Compound, Symmetry, System, Functional, Remark, Result, measured
titanium manganese boride (TiMn2B4), "Immm, No. 71", -, GGA-PBEsol, -, magnetic moment 0.5 μ_B/atom, -
cobalt silicide (Co3Si), "P63/mmc, No. 194", [0001] axis strained uniaxially by +1%, GGA-PBEsol, -, cell volume per atom 10 Å³/atom, -
ordered NaSe0.5S0.5, "P63mc, No. 186", "+1.6% equibiaxial strain in (10-10), other strain components zero", r²SCAN, -, hole conductivity effective mass (directional harmonic mean) 0.854 m₀; energy difference ΔE with respect to the unstrained lattice 2.033 meV/atom; mean biaxial stress (tension positive) 0.863 GPa, -
Ag5Zn3, P4/mmm, -, r²SCAN, -, cell volume per atom 16 Å³/atom, -
Na2Ag2GeSn, P-6m2, -, GGA-PBEsol, -, cell volume per atom 20 Å³/atom, -
Sr2IrPt3Al4 intermetallic, "P-4m2, No. 115", -, PET-OMAD-S (machine-learned potential), -, bulk elastic modulus 105 GPa, -
C12H4Br4O2, "P21/c, No. 14", under an applied pressure of 2 GPa, r2SCAN+D3(BJ), -, longest C bond length in the first coordination shell 1.464 angstrom; volume change -9.722 %, -
Mn2FePb, P4/mmm, -, MACE-MPA-0 (machine-learned potential), doubtful: it relaxed to a cell whose proportions differ from the given one's by over 8%, C44 54.13 GPa; ν (Hill average) 0.275; polycrystalline longitudinal sound velocity 3.748 km/s; transverse sound velocity vt of the polycrystalline aggregate 2.088 km/s; Debye temperature (elastic) 276.4 K, -
platinum copper phosphide (Pt5CuP), "P4/mmm, No. 123", -, GGA-PBEsol, -, heat of formation -0.3 eV per atom, -
Au5Al intermetallic, "P4/mmm, No. 123", biaxially strained by +1.6% in the (001) plane, GGA-PBEsol, -, cell volume per atom 17 Å³/atom, -
Ba6SSe3Te2, "C2/m, No. 12", biaxially strained by -0.8% in the (100) plane, PET-OMat-S+D3(BJ) (machine-learned potential), -, energy difference ΔE with respect to the unstrained lattice 1.475 meV/atom; mean biaxial stress (tension positive) -0.806 GPa, -
anti-B-sesquioxide-type Mg3N2, "C2/m, No. 12", -, SevenNet-l3i5 (machine-learned potential), -, heat of formation -0.7 eV per atom, Mg3N2 (Ia-3): formation enthalpy = -461.2 kJ/mol (298 K)